DFT results

Crystal; Space group; Theory; Directionally averaged hole effective mass (harmonic mean) [m_0]
C6H3I3; C2/c; LDA; 2.113